First-principles data

formula, space group, system, functional, remark, density of states within about 0.4 eV of the Fermi energy [states/eV per atom]
InAl3N3P, Cm, "neutral N vacancy (site 2 of 3), 24-atom cell", DFT-PBEsol, -, 0.148
ScRuB, P31m, -, DFT-PBEsol, -, 0.621
NiCuSi, F-43m, -, DFT (r2SCAN), -, 0.453
Mn, Im-3m, -, SCAN, doubtful, 1.716